Calculated properties

[r²SCAN+rVV10] one Ne atom on unsupported pristine monolayer MoS₂ in the 1H phase, in its well within the opening: distance from the midplane of the sheet = 0.02 Å, Bader charge on Ne = -0.10 e, minimum Ne(guest)–Mo(sheet) distance = 2.11 Å, enlargement of the opening, measured as the mean in-plane movement of the guest's nearest neighbours away from it = 0.27 Å, maximum displacement of the membrane atoms = 0.27 Å, total magnetic moment μ_tot (spin contribution) = 0.00 μB
[r²SCAN+rVV10] one platinum atom on an unsupported, defect-free monolayer of 1H-WSe₂, saddle-point geometry for through-sheet diffusion: distance from the sheet's mid-plane = 0.30 Å, Bader charge of Pt = -0.33 e, Hirshfeld magnetic moment of Pt = 0.00 μB, net spin magnetization = 0 μB, minimum Pt–Se distance = 2.42 Å, minimum Pt–W distance = 2.48 Å
[r²SCAN+rVV10] one Ir atom on free-standing pristine monolayer WSe₂ in the 1H phase, under 2% biaxial tension, at its adsorption site (remark: this method missed its lab check): distance from the sheet's mid-plane = 2.65 Å
[r²SCAN+rVV10] one Ni atom on free-standing monolayer 1H-WSe2 with a vacancy of one W and all its six Se neighbours, where it lands (remark: this method missed its lab check): distance from the sheet's mid-plane = 0.00 Å
[r²SCAN+rVV10] isolated Cr atom on substrate-free 1T-SnS₂ single layer with a cross-layer S vacancy pair on nearest-neighbour top and bottom sites, saddle-point geometry for through-sheet diffusion: distance from the sheet's mid-plane = 0.18 Å, Bader charge of Cr = 0.86 e, Hirshfeld magnetic moment of Cr = 3.75 μB, net spin magnetization = 4 μB, minimum Cr–S distance = 2.37 Å, minimum Cr–Sn distance = 2.59 Å
[r²SCAN+rVV10] single Li atom on freestanding monolayer 1H-MoS₂ with one Mo and its six coordinating S atoms removed, at its adsorption site (remark: this method missed its lab check): distance from the sheet's mid-plane = 1.05 Å
[r²SCAN+rVV10] one Sb atom on free-standing graphene with a six-atom hole (one ring) whose 6 rim atoms each carry one F, where it lands (remark: this method missed its lab check): distance from the sheet's mid-plane = 4.06 Å
[r²SCAN+rVV10] one Ca atom on free-standing nanoporous graphene with a H-terminated one-ring pore (6 C atoms removed, 6 rim atoms each bonded to one H), at its adsorption site (remark: this method missed its lab check): distance from the sheet's mid-plane = 2.13 Å
[r²SCAN+rVV10] single Ru atom on unsupported monolayer hexagonal BN with one B vacancy at 4% equibiaxial tensile strain, saddle-point geometry for through-sheet diffusion: distance from the sheet's mid-plane = 0.00 Å, Bader charge of Ru = 1.01 e, Hirshfeld magnetic moment of Ru = 0.76 μB, net spin magnetization = 1 μB, minimum Ru–N distance = 1.80 Å, ΔE_def(sheet) = 0.41 eV
[r²SCAN+rVV10] single Bi atom on freestanding monolayer 1H-MoS₂ with one Mo and its six coordinating S atoms removed, at its adsorption site (remark: this method missed its lab check): distance from the sheet's mid-plane = 0.00 Å
[r²SCAN+rVV10] single In atom on unsupported monolayer hexagonal BN with one B vacancy at 2% equibiaxial tensile strain, at its adsorption site (remark: this method missed its lab check): distance from the sheet's mid-plane = 1.08 Å
[r²SCAN+rVV10] single Cs atom on free-standing graphene with a 3-atom vacancy cluster (trivacancy), saddle-point geometry for through-sheet diffusion: distance from the sheet's mid-plane = 0.58 Å, Bader charge of Cs = 1.00 e, Hirshfeld magnetic moment of Cs = 0.00 μB, net spin magnetization = 1 μB, minimum Cs–C distance = 2.27 Å, ΔE_def(sheet) = 3.21 eV
[r²SCAN+rVV10] single Ga atom on suspended monolayer h-BN with a six-atom nanopore (one ring missing), at its adsorption site (remark: this method missed its lab check): distance from the sheet's mid-plane = 0.02 Å
[r²SCAN+rVV10] one Mn atom on free-standing graphene with a divacancy whose 4 rim atoms are replaced by O, where it lands (remark: this method missed its lab check): distance from the sheet's mid-plane = 0.69 Å
[r²SCAN+rVV10] Re adatom on free-standing graphene with a hexavacancy (one six-membered ring missing) whose 6 rim atoms are replaced by N, at its adsorption site (remark: this method missed its lab check): distance from the sheet's mid-plane = 0.00 Å
[r²SCAN+rVV10] one Rh atom on free-standing monolayer h-BN with a single B vacancy, at the transition state for passing through: distance from the sheet's mid-plane = 0.09 Å, Bader charge of Rh = 0.81 e, Hirshfeld magnetic moment of Rh = 0.00 μB, net spin magnetization = 0 μB, minimum Rh–N distance = 1.82 Å, ΔE_def(sheet) = 0.84 eV
[r²SCAN+rVV10] one Ta atom on free-standing monolayer 1H-MoS2 with O in place of both S atoms of one column, where it lands (remark: this method missed its lab check): distance from the sheet's mid-plane = 2.22 Å
[r²SCAN+rVV10] Zr single atom on pristine 2D hexagonal bilayer SiO₂, free-standing, at the minimum-energy position: distance from the sheet's mid-plane = 2.63 Å, Bader charge of Zr = 1.34 e, Hirshfeld magnetic moment of Zr = 1.67 μB, net spin magnetization = 2 μB, minimum Zr–O distance = 1.96 Å, minimum Zr–Si distance = 2.70 Å
[r²SCAN+rVV10] one Ta atom on free-standing monolayer 1H-WS2 with two S vacancies, one in each face and as close as they can be, at the transition state for passing through: distance from the sheet's mid-plane = 0.00 Å, Bader charge of Ta = 0.77 e, Hirshfeld magnetic moment of Ta = 0.47 μB, net spin magnetization = 1 μB, minimum Ta–W distance = 2.37 Å, minimum Ta–S distance = 2.65 Å
[r²SCAN+rVV10] one Cs atom on a free-standing pristine ZrS₂ monolayer with the octahedral 1T structure, at its adsorption site (remark: this method missed its lab check): distance from the sheet's mid-plane = 4.10 Å
[r²SCAN+rVV10] one Li adatom on free-standing monolayer h-BN with a tetravacancy (one N and its three neighbours removed) with O substituted at all 6 rim sites, at its adsorption site (remark: this method missed its lab check): distance from the sheet's mid-plane = 0.01 Å
[r²SCAN+rVV10] one W atom on free-standing pristine monolayer MoS₂ in the 1H phase, under 6% biaxial tension, saddle-point geometry for through-sheet diffusion: distance from the sheet's mid-plane = 1.45 Å, Bader charge of W = 0.93 e, Hirshfeld magnetic moment of W = 0.24 μB, net spin magnetization = 2 μB, minimum W–S distance = 2.27 Å, minimum W–Mo distance = 2.60 Å
[r²SCAN+rVV10] single Rh atom on free-standing ML 1H-WS₂ with a pair of nearest-neighbour vacant S columns, saddle-point geometry for through-sheet diffusion: distance from the sheet's mid-plane = 0.22 Å, Bader charge of Rh = -0.68 e, Hirshfeld magnetic moment of Rh = 0.08 μB, net spin magnetization = 1 μB, minimum Rh–W distance = 2.30 Å, ΔE_def(sheet) = 3.63 eV
[r²SCAN+rVV10] one Ir atom on free-standing monolayer h-BN with a six-atom hole (one ring) whose 6 rim atoms each carry one H, at the transition state for passing through (remark: the top is a crossing of two electronic states): distance from the sheet's mid-plane = 1.51 Å, Bader charge of Ir = -0.09 e, Hirshfeld magnetic moment of Ir = 0.93 μB, net spin magnetization = 1 μB, minimum Ir–H distance = 1.79 Å, minimum Ir–B distance = 2.10 Å
[r²SCAN+rVV10] one Kr atom on free-standing monolayer h-BN with a triangular nine-atom hole (six B and three N) whose 9 rim atoms each carry one H, physisorbed: distance from the midplane of the sheet = 1.95 Å, in-plane offset d∥ relative to the defect center = 1.10 Å, Bader charge on Kr = 0.00 e, minimum Kr(guest)–H(sheet) distance = 2.98 Å, minimum Kr(guest)–N(sheet) distance = 3.61 Å, maximum displacement of the membrane atoms = 0.04 Å
[r²SCAN+rVV10] one Ar atom on free-standing monolayer h-BN with a four-atom hole (one N and its three neighbours) whose 6 rim atoms are replaced by O, physisorbed: distance from the midplane of the sheet = 2.33 Å, in-plane offset d∥ relative to the defect center = 0.01 Å, Bader charge on Ar = 0.00 e, minimum Ar(guest)–O(sheet) distance = 3.45 Å, maximum displacement of the membrane atoms = 0.03 Å, total magnetic moment μ_tot (spin contribution) = 0.00 μB
[r²SCAN+rVV10] one V atom on free-standing pristine monolayer 1H-MoSe2, at its deepest site: distance from the sheet's mid-plane = 0.00 Å, Bader charge of V = 1.08 e, Hirshfeld magnetic moment of V = 0.07 μB, net spin magnetization = 1 μB, minimum V–Mo distance = 2.34 Å, minimum V–Se distance = 2.48 Å
[r²SCAN+rVV10] one Cu atom on free-standing monolayer 1H-MoS2 with two S vacancies, one in each face and as close as they can be, at 4% biaxial tension, where it lands (remark: this method missed its lab check): distance from the sheet's mid-plane = 1.80 Å
[r²SCAN+rVV10] one Co adatom on free-standing graphene with an isolated C vacancy at a biaxial tensile strain of 2%, saddle-point geometry for through-sheet diffusion: distance from the sheet's mid-plane = 0.00 Å, Bader charge of Co = 0.52 e, Hirshfeld magnetic moment of Co = 0.00 μB, net spin magnetization = 0 μB, minimum Co–C distance = 1.68 Å, ΔE_def(sheet) = 0.49 eV
[r²SCAN+rVV10] one Mg adatom on Stone-Wales-defective free-standing graphene, at its adsorption site (remark: this method missed its lab check): distance from the sheet's mid-plane = 2.00 Å
[r²SCAN+rVV10] Na single atom + V_Se(top) + V_Se(bottom), same column, in free-standing 1H-MoSe₂ monolayer, saddle-point geometry for through-sheet diffusion: distance from the sheet's mid-plane = 0.00 Å, Bader charge of Na = 0.75 e, Hirshfeld magnetic moment of Na = 0.01 μB, net spin magnetization = 1 μB, minimum Na–Mo distance = 2.54 Å, ΔE_def(sheet) = 3.34 eV
[r²SCAN+rVV10] one Y atom on a free-standing pristine PtSe₂ monolayer with the octahedral 1T structure, saddle-point geometry for through-sheet diffusion: distance from the sheet's mid-plane = 0.00 Å, Bader charge of Y = 1.88 e, minimum Y–Pt distance = 2.68 Å, minimum Y–Se distance = 2.77 Å, ΔE_def(sheet) = 6.43 eV